Compound & Space group & System & Functional & Remark & Result \\
\hline
ordered AlP$_{0.5}$As$_{0.5}$ & #115 & neutral arsenic antisite on the phosphorus site (AsP), 32-atom cell, from the pure elements & WC & doubtful: it includes the strain energy of another functional's geometry & defect formation energy 0.27 eV \\
Fe$_2$Pd$_8$Al & #12 & (100) surface plane, 13.2 Å film & GAM & doubtful: it includes the strain energy of another functional's geometry & surface energy per unit area 1.58 J m-2 \\